Compound & Symmetry & System & Method & Remark & Result & measured \\
\hline
stannite CdCu₂GeSe₄ & - & Li replacing Cd, on 1 of 4 sublattice sites & HSE06 & - & calculated width of the largest electronic gap close to E_F 1.051 eV; calculated gap between the highest occupied and lowest unoccupied levels 0.000 eV & undoped CdCu2GeSe4 (stannite, I-42m): band gap 1.29 eV (300 K, indirect) \\
Al₂In₃N₅ & Imm2 & - & HSE12 & - & calculated width of the largest electronic gap close to E_F 1.918 eV; calculated gap between the highest occupied and lowest unoccupied levels 1.918 eV & Al0.40In0.60N (alloy, P63mc): optical gap 2.3 eV (film, 298 K, apparent gap, high residual carrier concentration, optical transmittance) \\
At & Cmce & free-standing 2D crystal, number of layers: 3 & MGGAC & - & conduction band minimum below the vacuum level 4.64 eV & - \\
Al₂SSe₂ & I4₁md & Sb replacing S, on 1 of 6 sublattice sites & HSE06 & doubtful: it includes the strain energy of another functional's geometry & ΔE_sub 2.55 eV & - \\
Cu2ZnSnSSe3 & P1 & Pb substituting for Sn, 1 in 4 & r2SCAN & - & ΔE_sub 0.56 eV & - \\
NOZr₃ (0001) surface & R3̄ & 5.2 Å slab & r2SCAN & - & electronic density of states near the Fermi level (within about 0.2 eV) 0.740 states/eV per atom & - \\
A15 GeV₃ & - & - & rev-vdW-DF2 & - & electronic density of states near the Fermi level (within about 0.4 eV) 1.289 states/eV per atom & - \\
Be₂MgSe₃ & Cc & - & HSE06 & - & calculated minimum direct band gap 3.832 eV & - \\
P₂Pt₂SrY & P3̄m1 & neutral B interstitial defect, 24-atom simulation cell & HSE06 & - & electronic density of states near the Fermi level (within about 0.4 eV) 0.258 states/eV per atom & - \\
CdDy & Pm3̄m & - & MACE-MPA-0 (machine-learned potential) & - & E_form -0.33 eV atom⁻¹ & - \\
AsNa₄PRb₂ & Pmm2 & - & HLE16 & doubtful & orientationally averaged effective hole mass (harmonic average) 1.457 m₀ & - \\
F₃OW & - & vanadium replacing W in a sheet, on 1 of 4 sublattice sites & r2SCAN & - & workfunction 6.35 eV & - \\